{"compound": "β-Ga2O3", "system": "Hf_Ga–F_O pair", "method": "r²SCAN", "remark": "F_O–Hf_Ga(0) has rearranged away from the named sites; at or just beyond a band edge in HSE06", "(0/2+) CTL above the VBM [eV]": 3.30}
{"compound": "Ba2 Ge1 Se2 Te2", "space_group": "P2_1/m", "system": "N_Te center, Wyck. 2e, frac. coords [0.61, 0.25, 0.91]", "method": "r²SCAN+rVV10 with HSE06 band edges", "(1-/1+) CTL above the VBM [eV]": 0.74, "(1-/1+) CTL below the CBM [eV]": 0.81}
{"compound": "Li4 Nb3 O12 Ta1", "space_group": "R3", "system": "Nb_Ta center", "method": "r²SCAN with HSE06 band edges", "remark": "further charges may be stable", "(3+/4+) CTL above the VBM [eV]": 0.76, "(3+/4+) CTL below the CBM [eV]": 4.28, "(0/3+) CTL above the VBM [eV]": 0.92, "(0/3+) CTL below the CBM [eV]": 4.11}
{"compound": "CaB5O8(OH)·H2O", "space_group": "P2_1/c", "system": "Si_B center, Wyck. 4e, frac. coords [0.32, 0.05, 0.65]", "method": "DD-RSH-CAM", "(1-/1+) CTL above the VBM [eV]": 6.89, "(1-/1+) CTL below the CBM [eV]": 3.25}
{"compound": "bixbyite In2O3", "system": "Zn_In–Mo_In pair", "method": "HSE", "(1+/2+) CTL above the VBM [eV]": 1.98, "(1+/2+) CTL below the CBM [eV]": 0.63}
{"compound": "wurtzite AlN", "system": "Zr_Al–Mg_Al pair", "method": "r²SCAN", "(0/1+) CTL above the VBM [eV]": -0.14, "(1-/0) CTL above the VBM [eV]": 4.53}
{"compound": "Pb6B10O21", "space_group": "P-1", "system": "N on O's site, site 2i at 0.26 0.68 0.89", "method": "HSE", "remark": "further charges may be stable", "(1-/0) CTL above the VBM [eV]": 1.77, "(1-/0) CTL below the CBM [eV]": 2.59}
{"compound": "O12 Sc2 Se4 Sr1", "space_group": "P-1", "system": "V_O center, Wyckoff site 2i, x = 0.15, y = 0.65, z = 0.9", "method": "HSE", "(1+/2+) CTL above the VBM [eV]": 2.03, "(1+/2+) CTL below the CBM [eV]": 3.60, "(0/1+) CTL above the VBM [eV]": 2.54, "(0/1+) CTL below the CBM [eV]": 3.09}
{"compound": "B1 O9 Tb3 W1", "space_group": "P6_3", "system": "W_i center", "method": "HSE", "remark": "further charges may be stable; 4f levels left out", "(5+/6+) CTL above the VBM [eV]": 1.54, "(5+/6+) CTL below the CBM [eV]": 3.32, "(4+/5+) CTL above the VBM [eV]": 1.81, "(4+/5+) CTL below the CBM [eV]": 3.05, "(3+/4+) CTL above the VBM [eV]": 2.76, "(3+/4+) CTL below the CBM [eV]": 2.10}
{"compound": "Cu3GaAl2Se6", "space_group": "C2", "system": "Mg on Cu's site, site 4c at 0.17 0.75 0.83", "method": "r²SCAN with HSE06 band edges", "(0/1+) CTL above the VBM [eV]": 1.89, "(0/1+) CTL below the CBM [eV]": 0.02}
{"compound": "cubic Y2O3", "space_group": "Ia-3", "system": "N on O's site next to Si on Y's site", "method": "PBE0", "(3+/4+) CTL above the VBM [eV]": 2.03, "(2+/3+) CTL above the VBM [eV]": 2.34, "(1+/2+) CTL above the VBM [eV]": 2.41, "(0/1+) CTL above the VBM [eV]": 2.72, "(2-/0) CTL above the VBM [eV]": 5.26}
{"compound": "zincblende AlAs", "space_group": "F-43m", "system": "V_Al–Be_Al pair", "method": "r²SCAN", "remark": "Be_Al–v_Al can rearrange into a lower defect", "(3-/2-) CTL above the VBM [eV]": 1.14, "(4-/3-) CTL above the VBM [eV]": 1.85}
{"compound": "K1 S5 Ta1", "space_group": "P2_1/c", "system": "H_i center", "method": "DD-RSH-CAM", "(1-/1+) CTL above the VBM [eV]": 1.47, "(1-/1+) CTL below the CBM [eV]": 1.51}
{"compound": "Ag2 Ba1 S3 Se1 Sn1", "space_group": "P1", "system": "N_Se center", "method": "r²SCAN+rVV10 with HSE06 band edges", "(1-/0) CTL above the VBM [eV]": 0.04, "(1-/0) CTL below the CBM [eV]": 1.17}
{"compound": "Mg3CdTe4", "space_group": "P-4m2", "system": "Li on Cd's site", "method": "r²SCAN+rVV10 with HSE06 band edges", "remark": "further charges may be stable", "(1-/0) CTL above the VBM [eV]": 0.62, "(1-/0) CTL below the CBM [eV]": 2.15}
{"compound": "delafossite AgScO2", "space_group": "R-3m", "system": "Ag_Sc center", "method": "DD-RSH-CAM", "(0/1+) CTL above the VBM [eV]": 0.35, "(0/1+) CTL below the CBM [eV]": 3.90, "(1-/0) CTL above the VBM [eV]": 1.52, "(1-/0) CTL below the CBM [eV]": 2.72, "(2-/1-) CTL above the VBM [eV]": 2.45, "(2-/1-) CTL below the CBM [eV]": 1.80}
{"compound": "O3 Pd1 Se1", "space_group": "C2/m", "system": "Pd_i center", "method": "HSE", "(0/1+) CTL above the VBM [eV]": 1.26, "(0/1+) CTL below the CBM [eV]": 0.93}
{"compound": "Si2N2O", "space_group": "Cmc21", "system": "F on O's site next to N on O's site", "method": "r²SCAN", "(0/1+) CTL above the VBM [eV]": 0.83}
{"compound": "Ag2 Ba1 F2 Sr1 Te2", "space_group": "P4mm", "system": "V_Te center, 1a (0, 0, 0.81)", "method": "DD-RSH-CAM", "remark": "further charges may be stable", "(0/2+) CTL above the VBM [eV]": 1.02, "(0/2+) CTL below the CBM [eV]": 1.85, "(1-/0) CTL above the VBM [eV]": 2.44, "(1-/0) CTL below the CBM [eV]": 0.42, "(2-/1-) CTL above the VBM [eV]": 2.68, "(2-/1-) CTL below the CBM [eV]": 0.19}
{"compound": "HfZrO4", "space_group": "Pc", "system": "Ta on Hf's site next to a vacancy of Hf, an ordered alloy", "method": "r²SCAN", "remark": "Ta_Hf–v_Hf(-4) may not be converged", "(4-/3-) CTL above the VBM [eV]": 4.55}
{"compound": "Ag3 As1 S4", "space_group": "Pmn2_1", "system": "H_i center", "method": "r²SCAN with HSE06 band edges", "(1-/1+) CTL above the VBM [eV]": 0.97, "(1-/1+) CTL below the CBM [eV]": 0.60}
{"compound": "Cu2GaAlSe2S2", "space_group": "C2", "system": "interstitial H", "method": "r²SCAN with HSE06 band edges", "(0/1+) CTL above the VBM [eV]": 1.05, "(0/1+) CTL below the CBM [eV]": 1.12, "(1-/0) CTL above the VBM [eV]": 1.16, "(1-/0) CTL below the CBM [eV]": 1.01}
{"compound": "O4 Pd1 Se1", "space_group": "C2/c", "system": "O_i center", "method": "r²SCAN with HSE06 band edges", "(2-/1-) CTL above the VBM [eV]": 3.14, "(2-/1-) CTL below the CBM [eV]": 0.17}
{"compound": "C12H18Br4", "space_group": "Cc", "system": "V_H center, 4a (0.39, 0.4, 0.06)", "method": "DD-RSH-CAM", "remark": "further charges may be stable", "(0/1+) CTL above the VBM [eV]": 1.78, "(0/1+) CTL below the CBM [eV]": 5.45, "(1-/0) CTL above the VBM [eV]": 4.14, "(1-/0) CTL below the CBM [eV]": 3.09}
{"compound": "Ge1 Hg2 O4", "space_group": "Fddd", "system": "H_i center", "method": "DD-RSH-CAM", "(0/1+) CTL above the VBM [eV]": 3.13, "(0/1+) CTL below the CBM [eV]": 0.04}
{"compound": "wurtzite BeTe", "system": "Fe_Be center", "method": "HSE", "(1-/0) CTL above the VBM [eV]": 1.77, "(1-/0) CTL below the CBM [eV]": 1.14}
{"compound": "Ge1 Mg2 S4", "space_group": "Pnma", "system": "Fe_Mg center, 4a (0, 0, 0)", "method": "r²SCAN with HSE06 band edges", "(1+/2+) CTL above the VBM [eV]": 0.03, "(1+/2+) CTL below the CBM [eV]": 3.46, "(0/1+) CTL above the VBM [eV]": 1.19, "(0/1+) CTL below the CBM [eV]": 2.31, "(1-/0) CTL above the VBM [eV]": 3.06, "(1-/0) CTL below the CBM [eV]": 0.44}
{"compound": "Ca1 Se1 Sr1 Te1", "space_group": "R3m", "system": "Li_Ca center", "method": "r²SCAN+rVV10 with HSE06 band edges", "remark": "further charges may be stable", "(1-/0) CTL above the VBM [eV]": 0.31, "(1-/0) CTL below the CBM [eV]": 2.10}
{"compound": "C", "space_group": "Fd-3m", "system": "N on C's site next to S on C's site", "method": "r²SCAN", "remark": "N_C–S_C(-1) has rearranged away from the named sites; N_C–S_C(-2) has rearranged away from the named sites; at or just beyond a band edge in HSE06", "(2-/1-) CTL above the VBM [eV]": 4.64}
{"compound": "Rb2 Sc1 Tb1 Te4", "space_group": "P2/m", "system": "Mg_Tb center", "method": "HSE", "remark": "further charges may be stable; 4f levels left out", "(1-/0) CTL above the VBM [eV]": 0.04, "(1-/0) CTL below the CBM [eV]": 1.68}
{"compound": "α-quartz SiO2", "system": "S_O–Mg_Si pair", "method": "PBE0", "(0/2+) CTL above the VBM [eV]": 3.00, "(1-/0) CTL above the VBM [eV]": 4.43, "(2-/1-) CTL above the VBM [eV]": 4.82}
{"compound": "CrVO4-type InPO4", "space_group": "Cmcm", "system": "Mg_In center", "method": "HSE", "remark": "further charges may be stable", "(1-/0) CTL above the VBM [eV]": 0.64, "(1-/0) CTL below the CBM [eV]": 3.83}